{"compound": "isolated Ta adatom on Ru(0001) under 3% biaxial tensile strain", "method": "r²SCAN+rVV10", "remark": "not checked against measurements", "ΔE_hop, easy direction [eV]": 0.520}
{"compound": "single Mo atom adsorbed on the Ir(111) surface at 1/4 ML S coverage", "method": "r²SCAN+rVV10", "remark": "not checked against measurements; the search for paths was incomplete; a lower route may have been missed; the adatom is metastable, as it's lower once it enters or rearranges the surface; it may sink or react before it hops; the added element's arrangement is assumed", "ΔE_hop, easy direction [eV]": 0.866}
{"compound": "a single Pt adatom on two layers of pseudomorphic Ag on Pt(111)", "method": "r²SCAN+rVV10", "remark": "not checked against measurements; the program warned about an electronic state; the slab's magnetism may be an artefact; the added element's arrangement is assumed", "ΔE_hop, easy direction [eV]": 0.055}
{"compound": "a single Zn adatom on Mo(211)", "method": "r²SCAN+rVV10", "remark": "this method missed its lab check on barriers; the program warned about an electronic state; the slab's magnetism may be an artefact", "ΔE_hop, easy direction [eV]": 0.347}
{"compound": "Ti/wurtzite ZnO(10-10) (single adatom, bare surface)", "method": "r²SCAN+rVV10", "remark": "this method missed its lab check on barriers; the adatom is metastable, as it's lower once it enters or rearranges the surface; it may sink or react before it hops; may depend on the cell and k-mesh", "ΔE_hop, easy direction [eV]": 1.006}
{"compound": "single Co adatom on the Ta(110) surface whose outermost layer is one-quarter Ni", "method": "r²SCAN+rVV10", "remark": "not checked against measurements; the adatom is metastable, as it's lower once it enters or rearranges the surface; it may sink or react before it hops; the adatom is partly embedded, or the surface buckles under it; functionals disagree on its spin; the slab's magnetism may be an artefact; the added element's arrangement is assumed", "ΔE_hop, easy direction [eV]": 0.965, "activation barrier for atomic exchange between the adatom and the surface layer [eV]": 0.270}
{"compound": "Cl/1T-SnS2 monolayer (single adatom)", "method": "r²SCAN+rVV10", "remark": "this method missed its lab check on barriers", "ΔE_hop, easy direction [eV]": 0.392}
{"compound": "isolated S adatom on single-layer WSe2", "method": "rev-vdW-DF2", "remark": "the same calculation in r2SCAN+rVV10 missed its lab check on barriers; the search for paths was incomplete; a saddle lies slightly off the traced path; assumes that the spin changes freely along the path", "ΔE_hop, easy direction [eV]": 1.153}
{"compound": "isolated Ag adatom on the bare NiAl(110) surface", "method": "rev-vdW-DF2", "remark": "the same calculation in r2SCAN+rVV10 missed its lab check on barriers", "ΔE_hop, easy direction [eV]": 0.274, "activation energy for surface diffusion by hopping, second-lowest-barrier direction [eV]": 0.276}
{"compound": "isolated Fe adatom on single-layer MoTe2", "method": "HSE06//r²SCAN+rVV10", "remark": "the same calculation in r2SCAN+rVV10 missed its lab check on barriers; assumes that the spin changes freely along the path", "ΔE_hop, easy direction [eV]": 0.013}
{"compound": "copper adatom on zinc (0001)", "method": "PBEsol", "remark": "the same calculation in r2SCAN+rVV10 missed its lab check on barriers", "ΔE_hop, easy direction [eV]": 0.032, "activation barrier for atomic exchange between the adatom and the surface layer [eV]": 0.429}
{"compound": "individual V atom on the (100) surface of Cu", "method": "PBEsol", "remark": "the same calculation in r2SCAN+rVV10 missed its lab check on barriers", "ΔE_hop, easy direction [eV]": 0.530, "activation barrier for atomic exchange between the adatom and the surface layer [eV]": 0.882}
{"compound": "a single Nb adatom on W(211)", "method": "RPBE", "remark": "the same calculation in r2SCAN+rVV10 missed its lab check on barriers", "ΔE_hop, easy direction [eV]": 0.637, "activation energy for surface diffusion by hopping, second-lowest-barrier direction [eV]": 2.787, "activation barrier for atomic exchange between the adatom and the surface layer [eV]": 1.926}
{"compound": "chromium adatom on silver (100)", "method": "RPBE", "remark": "the same calculation in r2SCAN+rVV10 missed its lab check on barriers", "ΔE_hop, easy direction [eV]": 0.439, "activation barrier for atomic exchange between the adatom and the surface layer [eV]": 0.423}
{"compound": "one V adatom on unpassivated Si(100) with buckled Si–Si dimers in a p(2×2) arrangement", "method": "r²SCAN+rVV10", "remark": "this method missed its lab check on barriers; a lower route may have been missed; the adatom is metastable, as it's lower once it enters or rearranges the surface; it lies within the top layers, so is no ordinary adatom; assumes that the spin changes freely along the path; functionals disagree on its spin", "ΔE_hop, easy direction [eV]": 1.023}
{"compound": "isolated Ti adatom on Al(111) under 1.5% biaxial tensile strain", "method": "r²SCAN+rVV10 in VASP", "remark": "not checked against measurements", "ΔE_hop, easy direction [eV]": 0.167}
{"compound": "antimony adatom on gold (100)", "method": "RPBE", "remark": "the same calculation in r2SCAN+rVV10 missed its lab check on barriers", "ΔE_hop, easy direction [eV]": 0.853}
{"compound": "single Mo adatom on monolayer h-BN under 3% of biaxial tension", "method": "rev-vdW-DF2", "remark": "the same calculation in r2SCAN+rVV10 missed its lab check on barriers; a barrier under about 0.01 eV isn't resolved", "ΔE_hop, easy direction [eV]": 0.005}
{"compound": "isolated Ga adatom on the bare InAs(110) surface", "method": "HSE06//r²SCAN+rVV10", "remark": "the same calculation in r2SCAN+rVV10 missed its lab check on barriers", "ΔE_hop, easy direction [eV]": 0.184, "activation energy for surface diffusion by hopping, second-lowest-barrier direction [eV]": 0.430}